With r2SCAN meta-GGA, we obtain for VGa<sub>3</sub>O<sub>7</sub> (#160) (+1% biaxial strain in the (11-20) plane) a strain perpendicular to the (11-20) plane of -1.039 %.

Calculations on Zn<sub>7</sub>S<sub>2</sub>Se<sub>2</sub>Te<sub>3</sub> (#160) with r2SCAN meta-GGA yield a directional harmonic mean hole mass ⟨1/m<sub>h</sub>*⟩⁻¹ of 0.321 m0.